Simulation summary

B3As2Sb (P-4m2), on the lattice of B3P2Sb | SCAN | calculated direct band gap 0.734 eV
CsBaIrH6 (cesium barium iridium hydride) (F-43m) | PBEsol | calculated direct band gap 2.930 eV